Computed values

With MACE-MPA-0 (machine-learned potential), we obtain for B₆P₅N (Cm, monoclinic) a B0 of 153 GPa.
With PET-OMat-S+D3(BJ) (machine-learned potential), we obtain for Bi4Sb4S6TeSe5 (Pm) a B0 of 32 GPa.
Calculations on Ni2Pt2GeSi3 (Pm) with PET-OMat-S (machine-learned potential) yield a B0 of 157 GPa.
Calculations on Al₄P₃N (P4̄3m, cubic) with PBE yield a B0 of 96 GPa.